Computed values

formula  space group  case  functional  remark  result
hydroxylated (001) face of anatase-phase TiO₂ bearing 4.7 terminal OH groups per square nanometer  -  C atom (in C9H21O3Ti; bonded to 3 H and C; one of 6 alike) of the adsorbed product of the step O-H* + Ti(OiPr)4 → O-Ti(OiPr)3* + iPrOH, surface coverage 0.78 nm⁻²  r2SCAN ΔSCF on r2SCAN+rVV10 geometries  its lab check passed, but had no case like this; the real surface's full reconstruction is left out; the product may have lower forms  C 1s XPS binding energy referred to the vacuum level of the surface before adsorption and calibrated to a single measured peak 289.76 eV
bare Ru(0001) versus amorphous TiO2 with 4.1 OH per nm²  -  initial uptake of bis(ethylcyclopentadienyl)ruthenium after the inhibitor butanal (100 Pa; a layer with a one-molecule gap in each cell wherever it stays), precursor at 10 Pa  transition-state theory on optB88-vdW//r2SCAN+rVV10 (no better than guessing on published processes)  r2SCAN+rVV10 missed its lab check on sticking probabilities; first steps on ideal surfaces, not a film's selectivity; one patch of a glass that a learned potential made; this approach missed its lab check on selectivity; uptake on Ru(0001) may be too high; uptake on TiO2 is rough  log10(R_Ru(0001)/R_TiO₂) for uptake at 250 °C 9.4; log10(R_Ru(0001)/R_TiO₂) for uptake at 350 °C 7.7
wurtzite AlN  P63mc  Ir on Al's site, in its lowest form at each charge  r²SCAN  not checked against measurements  lowest principal elastic dipole moment at charge 0 (positive sign: defect expands the lattice) 1.4 eV; second-largest principal component of the elastic dipole tensor for charge state 0 (positive if the defect expands the lattice) 11.2 eV; highest principal component of the elastic dipole tensor, P_max (charge state 0, positive for expansion of the host) 11.2 eV
AlH2 adsorbed on Al-terminated θ-CuAl2(001)  -  -  optB88-vdW//rev-vdW-DF2  the same calculation in rev-vdW-DF2 missed its lab check  formation energy using bulk aluminum and the gas-phase H₂ molecule as references -0.42 eV
the reaction CpH* → (Cp)* + H* on Rh(111)  -  -  rev-vdW-DF2  not checked against measurements  reaction energy relative to isolated adsorbed species, without coadsorbate interactions -0.63 eV
SiO* → O* + Si* on the Si-terminated (111) surface of CoSi₂  -  -  rev-vdW-DF2  this method missed its lab check  activation barrier relative to the adsorbed reactant 1.05 eV; apparent activation energy relative to the gas-phase reactant -1.38 eV
vacuum-separated ZrO₂ (1̄11) slab containing 6 cation layers and constructed from the monoclinic structure (space group P21/c)  -  bare, doped with 1 Al for Zr and 1 interstitial H per 44 Å² cell, dopants in the outermost cation layer  r2SCAN on r2SCAN+rVV10 geometries  the same calculation in r2SCAN+rVV10 missed its lab check  Al segregation energy with respect to the middle of the slab (negative values favor segregation) -1.222 eV per Al
amorphous In-Ga-Zn oxide (In:Ga:Zn = 1:3:6)  -  Ga atom (bonded to 4 O; 3.54 Å from the defect) at an O vacancy holding one H (charge -1; as H on metal; the missing O was bonded to 1 Ga and 3 Zn; nearest metals Ga at 1.7 Å, Zn at 2.0 Å, Zn at 2.7 Å, Zn at 3.1 Å and Zn at 3.2 Å)  LAK on r2SCAN geometries  such values missed their lab check; a learned potential made the glass; it may ionize in a larger cell; metals trap two of the electrons, and in HSE06 such forms are almost never as stable as charge +1  nuclear quadrupole coupling constant C_Q of ⁷¹Ga 10.3 MHz
amorphous HfO₂ surface bearing 6.7 OH groups per nm²  -  reaction [C4H9S]* + Ru(tmm)(CO)3 → [C4H9S]Ru(tmm)(CO)2* + CO (Ru(tmm)(CO)3 = tricarbonyl(trimethylenemethane)ruthenium) at a full inhibitor layer of butanethiol (bound by BuSH + OH* → C4H9S* + H2O; 3.3 per nm²), A = 1.19 nm² per cell  r2SCAN+rVV10  not checked against measurements; an unconfirmed saddle; one patch of a glass that a learned potential made  TS energy relative to separated reactants 1.00 eV; barrier height measured from the adsorbed state 1.70 eV
amorphous SiO2 with 4.1 OH per nm²  -  reaction O-H* + SiMe3(NC4H8) → O-SiMe2(NC4H8)* + CH4 (first ligand exchange), 1.45 nm² cell  transition-state theory on ωB97M-V//r2SCAN+rVV10  r2SCAN+rVV10 missed its lab check on barriers; a barrierless path may exist; one patch of a glass that a learned potential made; the reference surface relaxed to a lower form  log10(k/s⁻¹) from the adsorbed state at 100 °C -8.8; log10(k/s⁻¹) from the adsorbed state at 200 °C -4.3; log10(k/s⁻¹) from the adsorbed state at 300 °C -1.4; log10(k/s⁻¹) from the adsorbed state at 400 °C 0.6
the gas-phase dissociative electron attachment e⁻ + SiH3(hfac) → SiH3 + hfac⁻  -  hfac: hexafluoroacetylacetonato  B2GP-PLYP-D3(BJ)//ωB97X-D3(BJ)  not checked against measurements  thermochemical threshold at 0 K 0.11 eV
Y-doped ferroelectric HfO₂ (Pca21, 12.5% cation substitution, 3.12% of O sites vacant for charge compensation) with dopants filling adjacent (001) cation planes one after another  -  fully relaxed Hf₂₈Y₄O₆₂ supercell, single-domain, x_1 along the long axis and x_3 along P, with P referenced to fluorite  r2SCAN+rVV10  not checked against measurements; a more distorted form of the stress-free polar phase is lower  d33 -1.9 pm/V; d31 -1.7 pm/V; d32 -1.4 pm/V; d15 -0.6 pm/V; d24 6.6 pm/V; effective piezoelectric coefficient d33,f of a clamped film along c -2.90 pm/V
a-InZnO (In:Zn = 1:3)  -  O atom (bonded to 1 In and 3 Zn; 3.63 Å from the defect) at an O vacancy (charge +2; the missing O was bonded to 1 In and 4 Zn; nearest metals Zn at 2.0 Å, Zn at 2.0 Å, In at 2.3 Å, Zn at 2.8 Å and Zn at 2.9 Å)  r²SCAN  such values missed their lab check; a learned potential made the glass  C_Q (e²qQ/h) of ¹⁷O 2.93 MHz; quadrupole asymmetry parameter η 0.35
In₂O₃ in the amorphous phase  -  O atom (neighbours In at 2.05 Å (which has 4 O), In at 2.12 Å (6 O), In at 2.20 Å (5 O); 2.12 Å from the defect) at an O vacancy (charge +2; the missing O was bonded to 4 In; nearest metals In at 2.2 Å, In at 2.5 Å, In at 2.9 Å, In at 3.0 Å and In at 3.6 Å), broadening width 1 eV, energies corrected to reproduce the experimental peak in ZnO  r2SCAN with a full core hole  such values missed their lab check; a learned potential made the glass  onset energy of the oxygen K-edge NEXAFS spectrum at the 0.25 Mb level 531.18 eV; E_centroid (O K-edge XAS, 528–548 eV) 538.20 eV; O K-edge XAS peak position (1st of 3 peaks) 532.8 eV; O K-edge absorption peak energy (2nd of 3 peaks) 538.0 eV; energy of the 3rd of 3 absorption maxima at the oxygen K edge 546.6 eV
interstitial O in a stack of orthorhombic Hf0.5Zr0.5O2 between TiN(111) electrodes with 5.6 more O per nm²  -  5.5 Å from the electrode's outer plane at interface 1, in the orthorhombic Hf0.5Zr0.5O2, 6.3×10¹³ per cm²  r²SCAN  one site in one model; the oxide holds a little charge at the Fermi level  equilibrium defect charge state at the electrode's Fermi level -2 e
gas-phase reaction Zr(CH3O)(MeCp)2(CH3) → Zr(CH3O)(MeCp)(CH3) + MeCp  -  -  RPBE//PBE0-D3(BJ)  not checked against measurements  molar reaction enthalpy at 298 K 281.0 kJ mol⁻¹
non-crystalline HfO₂ layer over a non-crystalline InGa₃Zn₂O₈ underlayer  -  O atom (bonded to 1 Ga at 1.75 Å, 1 Zn at 2.00 Å and 1 In at 2.08 Å; 3.0 Å from the defect's centre; 1.8 Å into the amorphous InGa3Zn2O8 from the interface) at an O vacancy with added F (charge +1; 0.8 Å into the amorphous InGa3Zn2O8 from the interface) in a stack  HSE  one small model of the interface; includes a wider rearrangement of the stack  q_IAO(O) in the ground state -0.94 e
fluorine substituting for oxygen in amorphous indium gallium zinc oxide (In:Ga:Zn = 1:2:1)  -  O position with first-shell Ga at 1.82, 1.85, 2.09 Å in the undefected host, EF at the CB minimum, (1/2)F₂ and (1/2)O₂ as energy references  r²SCAN  a learned potential made the glass; not checked against measurements; one site in one model; the ion has left its site, so it's more like an interstitial near a neutral vacancy  defect formation energy, q = -1 0.06 eV
reaction of RhH(CO)₄ with HI to form RhI(CO)₄ and H₂ in the gas phase  -  -  ωB97M-V//ωB97X-D3(BJ)  this method missed its lab check on transition metals' reaction enthalpies  ΔH of reaction at 298 K -36.2 kJ mol⁻¹; reaction Gibbs energy ΔrG at 100 °C and 1 bar -25.5 kJ mol⁻¹; reaction Gibbs energy ΔrG at 200 °C and 1 bar -22.5 kJ mol⁻¹; reaction Gibbs energy ΔrG at 300 °C and 1 bar -19.8 kJ mol⁻¹; reaction Gibbs energy ΔrG at 400 °C and 1 bar -17.1 kJ mol⁻¹
one I atom replacing one Si atom 4.4 Å under the Si-terminated (111) face of TiSi₂ in the C54 structure  -  a < b < c setting  r2SCAN+rVV10 on rescaled rev-vdW-DF2 geometries  the same calculation in rev-vdW-DF2 missed its lab check on pure metals; the clean surface is partly reconstructed  energy to replace one silicon atom with iodine, referred to gaseous HI less half a molecule of H₂ and to solid silicon 2.80 eV
SiH(NMe2)3 adsorbed on bare monoclinic ZrO2(-111)  -  intact molecule, surface coverage 0.75 nm^-2  r2SCAN+rVV10  not checked against measurements  electronic adsorption energy ΔE_ads, exothermic negative -1.88 eV
gaseous InS  -  name: indium monosulfide  PBE0-D3(BJ)//ωB97X-D3(BJ)  not checked against measurements  ionization energy without geometry relaxation 8.71 eV; AIE 8.35 eV; vertical electron affinity 2.56 eV; adiabatic electron affinity (AEA) 2.57 eV; VDE (anion) 2.58 eV
bare RuAl(110)  -  N atom (in C2H6N; bonded to 2 C, and to Al and Ru of the surface) of reacted Sn(NMe2)4 (split into C6H18N3Sn (on Al and Ru) and C2H6N (on Al and Ru)), coverage 1.00 per nm²  PBEsol ΔSCF on r2SCAN+rVV10 geometries  its lab check passed, but had no case like this; other products may be lower  N 1s core-electron binding energy (CEBE) from EF on a scale anchored to one measured line 398.39 eV
low-density a-InGaZnO₄ model with ρ = 4.75 g·cm⁻³  -  O atom (bonded to 1 In and 2 Ga; 2.58 Å from the defect) at an O vacancy holding two H (charge 0; as two H on metals; the missing O was bonded to 2 In, 1 Ga and 1 Zn; nearest metals In at 2.0 Å, Ga at 2.3 Å, In at 2.5 Å, Zn at 2.5 Å and Zn at 3.4 Å)  r²SCAN  such values missed their lab check; a learned potential made the glass  C_Q (e²qQ/h) of ¹⁷O -5.77 MHz; quadrupole asymmetry parameter η 0.65